crystal; space group; system; functional; remark; net magnetization [μB per atom]
trigonal Ni₉PtMn₂; P3̄m1; -; LDA (VWN); -; 1.0
tetragonal Fe₂Pt₅Ni; I4/mmm; -3.6% equibiaxial strain in (001), other strain components zero; r²SCAN+rVV10; -; 1.2
tetragonal NiFe₂Mo; P4/mmm; P = 2.5 GPa; PBEsol+SOC; doubtful; 0.5
Fe3GaAl2; P4/mmm; -2.4% biaxial strain in the (001) plane; AM05; -; 0.3
tetragonal Co₄Cr; I4/m; -; rVV10; doubtful; 0.8
trigonal VPt₃Se₂Te₆; P3m1; -; r²SCAN+rVV10; -; 0.1
CrGeF6; R-3; -; DFT (r2SCAN); -; 0.5
tetragonal VRb₂F₄; I4/mmm; (001) in-plane biaxial strain of -0.5%; DFT (r2SCAN); -; 0.0